{"compound": "OH-terminated α-Al₂O₃(0001) with 15.3 bridging OH nm⁻²", "system": "band of the bend of OH bonded to two Al (mixed with the rock of CH3 bonded to Al; the 2nd highest in wavenumber of 3 such; 2 modes per cell) at the reacting site after the step O-SiMe3* + Al2Me6 → O-Al2Me5* + SiMe4 (earlier: SiMe3(NMe2) binds at O-H and loses NMe2 as HNMe2), cell covering 1.4 square nanometres", "method": "r2SCAN+rVV10", "remark": "the product may have lower forms; less sure, as it couples to atoms that were held", "proportion of the band due to the named motion [%]": 76}
{"compound": "splitting of surface-bound SiH₃Cl into adsorbed SiH₃ and one chlorine adatom on the silicon-terminated (112) face of tetragonal WSi₂ precovered with 12.9 oxygen atoms per square nanometer", "system": "1.24 nm² of surface per periodic cell", "method": "rev-vdW-DF2", "remark": "the surface itself rearranges; may include a further rebuilding of the surface", "transition-state Si–Cl bond length for the bond being broken [Å]": 2.73, "imaginary frequency of the transition state (magnitude, rigid slab) [cm⁻¹]": 150, "q_Bader(ads) at the TS [e]": -0.33, "change in forward activation energy on including zero-point energy [eV]": -0.04}
{"compound": "indium gallium oxide (amorphous, 1 In per 2 Ga)", "system": "O atom (bonded to 2 In and 2 Ga; 2.88 Å from the defect) at an O vacancy holding two H (charge 0; as two H on metals; the missing O was bonded to 2 Ga; nearest metals Ga at 1.7 Å, Ga at 1.9 Å, Ga at 2.6 Å, In at 3.4 Å and In at 3.5 Å)", "method": "HSE06 on r2SCAN geometries", "remark": "such values missed their lab check; a learned potential made the glass; includes a lasting rearrangement of the glass; the sign means little, as η is near 1", "¹⁷O quadrupolar coupling constant C_Q [MHz]": -2.53}
{"compound": "bixbyite In2O3", "space_group": "Ia-3", "system": "Mo on In's site next to interstitial O, charge +1, C1 symmetry, local vibrational mode: the 3rd highest of 6, mostly of atoms other than the defect's O", "method": "DFT (r2SCAN)", "remark": "its lab check passed, but had no case like this", "vibrational frequency in the harmonic approximation [cm⁻¹]": 677, "¹⁸O-labelled mode wavenumber in the harmonic approximation (label replacing the ¹⁶O of the defect) [cm⁻¹]": 676}